Computed values

At the PBEsol+DMFT level, AgVO3 in P1 shows a maximum PM-phase persistent d-shell moment of 0.071 μ_B and a largest instantaneous d-shell moment m_inst of 1.488 μ_B.

At the PBEsol+DMFT level, a Si-on-C substitution (SiC) (next to 3 Mo and 3 Ti) in TiMo3C2N2 in #156 (1 of 8 replaced) shows a maximum PM-phase persistent d-shell moment of 0.205 μ_B and a largest instantaneous d-shell moment m_inst of 1.740 μ_B.